Within MACE-MPA-0 (machine-learned potential), In2RhMg6 in P-62m, no. 189 is found to have an elastic stiffness coefficient c44 of 17.61 GPa, a VRH Poisson's ratio of 0.294, a longitudinal acoustic velocity (polycrystalline average) of 4.130 km s⁻¹, a transverse elastic wave velocity in the polycrystal of 2.231 km s⁻¹ and a Debye characteristic temperature from elastic data of 267.9 K. Within PET-OMAD-S (machine-learned potential), Ga2In5N7 in I-4m2, no. 119 is found to have an elastic stiffness coefficient c44 of 82.68 GPa, a VRH Poisson's ratio of 0.319, a Vickers hardness (empirical model) of 8.838 GPa, a longitudinal acoustic velocity (polycrystalline average) of 5.708 km s⁻¹, a transverse elastic wave velocity in the polycrystal of 2.944 km s⁻¹ and a Debye characteristic temperature from elastic data of 404.8 K. Within PET-OMat-S (machine-learned potential), ZrNi2Hg3 in P6/mmm is found to have an elastic stiffness coefficient c44 of 46.03 GPa, a VRH Poisson's ratio of 0.378, a longitudinal acoustic velocity (polycrystalline average) of 3.563 km s⁻¹, a transverse elastic wave velocity in the polycrystal of 1.579 km s⁻¹ and a Debye characteristic temperature from elastic data of 199.2 K. BaSeWO6 in P3, no. 143 was studied in PET-OMAD-S+D3(BJ) (machine-learned potential), where its elastic stiffness coefficient c44 equals 29.82 GPa, its VRH Poisson's ratio equals 0.309, its longitudinal acoustic velocity (polycrystalline average) equals 3.617 km s⁻¹, its transverse elastic wave velocity in the polycrystal equals 1.900 km s⁻¹ and its Debye characteristic temperature from elastic data equals 255.9 K. ZnHg3Se2Te2 in R3m, no. 160 was studied in GGA-PBEsol, where its elastic stiffness coefficient c44 equals 14.03 GPa, its VRH Poisson's ratio equals 0.352, its longitudinal acoustic velocity (polycrystalline average) equals 3.041 km s⁻¹, its transverse elastic wave velocity in the polycrystal equals 1.455 km s⁻¹ and its Debye characteristic temperature from elastic data equals 156.8 K. Within PET-OMat-S (machine-learned potential), HfAgSb in P4/nmm, no. 129 (remark: doubtful: it relaxed to a cell whose proportions differ from the given one's by over 8%) is found to have an elastic stiffness coefficient c44 of 15.50 GPa, a VRH Poisson's ratio of 0.371, a longitudinal acoustic velocity (polycrystalline average) of 3.093 km s⁻¹, a transverse elastic wave velocity in the polycrystal of 1.401 km s⁻¹ and a Debye characteristic temperature from elastic data of 165.9 K. Zr3HfCN3 in P3m1, no. 156 was studied in SevenNet-l3i5 (machine-learned potential), where its elastic stiffness coefficient c44 equals 103.0 GPa, its VRH Poisson's ratio equals 0.287, its longitudinal acoustic velocity (polycrystalline average) equals 6.927 km s⁻¹, its transverse elastic wave velocity in the polycrystal equals 3.785 km s⁻¹ and its Debye characteristic temperature from elastic data equals 542.5 K. Within SevenNet-0 (machine-learned potential), Ta3Cu2 in I4/mmm is found to have an elastic stiffness coefficient c44 of 36.66 GPa, a VRH Poisson's ratio of 0.442, a longitudinal acoustic velocity (polycrystalline average) of 4.088 km s⁻¹, a transverse elastic wave velocity in the polycrystal of 1.317 km s⁻¹ and a Debye characteristic temperature from elastic data of 177.2 K. Within GGA-PBEsol, Ni2AuAl in P4/mmm is found to have an elastic stiffness coefficient c44 of 127.1 GPa, an orientationally averaged unscreened plasma frequency of 2.740 eV, an in-plane Drude plasma frequency of 2.475 eV, a Drude ħω_p (c-axis component) of 3.203 eV, an orientation-averaged ρλ product of 29.88 10⁻¹⁶ Ω m² and a resistivity–mean free path product in the basal plane of 34.48 10⁻¹⁶ Ω m². Be4CdS4Se in R3m, no. 160 was studied in PET-MAD-S 1.6 (machine-learned potential), where its elastic stiffness coefficient c44 equals 35.33 GPa, its VRH Poisson's ratio equals 0.272, its longitudinal acoustic velocity (polycrystalline average) equals 6.221 km s⁻¹, its transverse elastic wave velocity in the polycrystal equals 3.484 km s⁻¹ and its Debye characteristic temperature from elastic data equals 451.2 K. Within SevenNet-l3i5 (machine-learned potential), ZnMgGeSe4 in I-4, no. 82 is found to have an elastic stiffness coefficient c44 of 21.65 GPa, a max. Γ phonon freq. (computed cell) of 281.4 cm^-1, a VRH Poisson's ratio of 0.294, a longitudinal acoustic velocity (polycrystalline average) of 3.568 km s⁻¹, a transverse elastic wave velocity in the polycrystal of 1.927 km s⁻¹ and a Debye characteristic temperature from elastic data of 216.2 K. Within GGA-PBEsol, ScNiAs in F-43m is found to have an elastic stiffness coefficient c44 of 78.48 GPa, a VRH Poisson's ratio of 0.258, a longitudinal acoustic velocity (polycrystalline average) of 6.079 km s⁻¹, a transverse elastic wave velocity in the polycrystal of 3.471 km s⁻¹ and a Debye characteristic temperature from elastic data of 456.4 K. BiZrHf in I4/mmm, no. 139 was studied in PET-OMAD-S (machine-learned potential), where its elastic stiffness coefficient c44 equals 14.48 GPa, its VRH Poisson's ratio equals 0.376, its longitudinal acoustic velocity (polycrystalline average) equals 3.445 km s⁻¹, its transverse elastic wave velocity in the polycrystal equals 1.533 km s⁻¹ and its Debye characteristic temperature from elastic data equals 181.4 K. Mg2Ir3Sb in P-3m1 was studied in PET-MAD-S 1.6 (machine-learned potential), where its elastic stiffness coefficient c44 equals 73.82 GPa, its VRH Poisson's ratio equals 0.271, its longitudinal acoustic velocity (polycrystalline average) equals 4.457 km s⁻¹, its transverse elastic wave velocity in the polycrystal equals 2.497 km s⁻¹ and its Debye characteristic temperature from elastic data equals 333.0 K. PdPt4La in P-6m2, no. 187 was studied in PET-MAD-S 1.6 (machine-learned potential), where its elastic stiffness coefficient c44 equals 58.26 GPa, its VRH Poisson's ratio equals 0.323, its longitudinal acoustic velocity (polycrystalline average) equals 4.074 km s⁻¹, its transverse elastic wave velocity in the polycrystal equals 2.083 km s⁻¹ and its Debye characteristic temperature from elastic data equals 262.3 K. Cd3Hg2SSe4 in R3m was studied in SevenNet-l3i5 (machine-learned potential), where its elastic stiffness coefficient c44 equals 11.92 GPa, its VRH Poisson's ratio equals 0.364, its longitudinal acoustic velocity (polycrystalline average) equals 3.232 km s⁻¹, its transverse elastic wave velocity in the polycrystal equals 1.493 km s⁻¹ and its Debye characteristic temperature from elastic data equals 162.0 K. AlTlCu2Te4 in I-42m, no. 121 was studied in PET-OMAD-S+D3(BJ) (machine-learned potential), where its elastic stiffness coefficient c44 equals 26.45 GPa, its VRH Poisson's ratio equals 0.350, its longitudinal acoustic velocity (polycrystalline average) equals 3.502 km s⁻¹, its transverse elastic wave velocity in the polycrystal equals 1.683 km s⁻¹ and its Debye characteristic temperature from elastic data equals 186.1 K. Within PET-OMat-S (machine-learned potential), ZnCa2SrBa in P4/mmm, no. 123 is found to have an elastic stiffness coefficient c44 of 7.01 GPa, a VRH Poisson's ratio of 0.294, a longitudinal acoustic velocity (polycrystalline average) of 3.119 km s⁻¹, a transverse elastic wave velocity in the polycrystal of 1.686 km s⁻¹ and a Debye characteristic temperature from elastic data of 157.9 K. Within GGA-PBEsol, SrTl2P2 in P63/mmc is found to have an elastic stiffness coefficient c44 of 25.86 GPa, a VRH Poisson's ratio of 0.248, a longitudinal acoustic velocity (polycrystalline average) of 3.550 km s⁻¹, a transverse elastic wave velocity in the polycrystal of 2.056 km s⁻¹ and a Debye characteristic temperature from elastic data of 226.2 K. Within GGA-PBEsol, Hg3MgTe4 in I-42m, no. 121 is found to have an elastic stiffness coefficient c44 of 18.81 GPa, a VRH Poisson's ratio of 0.352, a longitudinal acoustic velocity (polycrystalline average) of 2.894 km s⁻¹, a transverse elastic wave velocity in the polycrystal of 1.381 km s⁻¹ and a Debye characteristic temperature from elastic data of 142.4 K. Within PET-OMat-S (machine-learned potential), Hg4SSeTe2 in R3m, no. 160 is found to have an elastic stiffness coefficient c44 of 11.93 GPa, a VRH Poisson's ratio of 0.335, a longitudinal acoustic velocity (polycrystalline average) of 2.716 km s⁻¹, a transverse elastic wave velocity in the polycrystal of 1.354 km s⁻¹ and a Debye characteristic temperature from elastic data of 141.3 K. Within MACE-MPA-0 (machine-learned potential), SnPdLa in P-6m2, no. 187 is found to have an elastic stiffness coefficient c44 of 32.87 GPa, a VRH Poisson's ratio of 0.331, a longitudinal acoustic velocity (polycrystalline average) of 3.560 km s⁻¹, a transverse elastic wave velocity in the polycrystal of 1.791 km s⁻¹ and a Debye characteristic temperature from elastic data of 203.3 K. Within PET-OMAD-S (machine-learned potential), Fe2YSi2 in I4/mmm, no. 139 is found to have an elastic stiffness coefficient c44 of 88.12 GPa, a VRH Poisson's ratio of 0.270, a longitudinal acoustic velocity (polycrystalline average) of 6.450 km s⁻¹, a transverse elastic wave velocity in the polycrystal of 3.619 km s⁻¹ and a Debye characteristic temperature from elastic data of 492.0 K. Within PET-OMat-S (machine-learned potential), ZnLiNaSe2 in P3m1, no. 156 is found to have an elastic stiffness coefficient c44 of 13.11 GPa, a VRH Poisson's ratio of 0.265, a longitudinal acoustic velocity (polycrystalline average) of 3.809 km s⁻¹, a transverse elastic wave velocity in the polycrystal of 2.153 km s⁻¹ and a Debye characteristic temperature from elastic data of 255.9 K.